Simulation summary

formula & space group & theory & remark & formation energy referenced to the I-42d phases of Zn₂OS and Mg₂OS [meV per atom] \\
\hline
ordered Mg₁.₅Zn₀.₅OS & C2 & rMS-RPBEl & doubtful: it includes the strain energy of another functional's geometry & -4.539 \\